{"compound": "C on Se's site beside a vacancy of Se across the layer in free-standing monolayer 2H-WSe2", "method": "HSE06", "remark": "not checked against measurements", "binding energy (positive if they attract) (between neutral defects) [eV]": 1.31}
{"compound": "pair of substitutional O atoms on adjacent top and bottom S sites in freestanding monolayer 2H-MoS2", "method": "rev-vdW-DF2", "remark": "not checked against measurements", "binding energy (positive if they attract) (between neutral defects) [eV]": 0.13}
{"compound": "P on S's site beside a vacancy of S across the layer in free-standing monolayer 2H-WS2", "method": "HSE06", "remark": "not checked against measurements", "binding energy (positive if they attract) (between neutral defects) [eV]": 0.18}